DFT results

- tetragonal C2TiV in I4_1/amd, H in an interstitial position: r2SCAN (remark: in a cell of 16 atoms) binding energy of one added H atom -1.40 eV, volume that one added H atom takes up 3.6 Å³
- Sc6V7C12 in R-3, interstitial H: r2SCAN binding energy of one added H atom 1.29 eV, volume that one added H atom takes up 0.0 Å³, change of the cell's net moment with one H atom added 0.00 μB
- trigonal Fe3Ti2Zn in P-3m1, H in an interstitial position: r2SCAN binding energy of one added H atom 0.17 eV, volume that one added H atom takes up 2.8 Å³, change of the cell's net moment with one H atom added 0.71 μB, net moment lost on adding one H atom -0.71 μB
- cubic Al20PrTi2 in Fd-3m, H in an interstitial position: r2SCAN (remark: 4f moments left out) binding energy of one added H atom -0.46 eV, volume that one added H atom takes up 3.5 Å³, change of the cell's net moment with one H atom added 0.00 μB